DFT results

At the RPBE level, Mg at the Σ5 (001) twist grain boundary in fcc Cu (one solute atom per 0.64 nm²) (remark: the same calculation in r2SCAN missed its lab check) shows an E_seg,min (from a bulk Cu substitutional site, negative if bound) of -0.41 eV.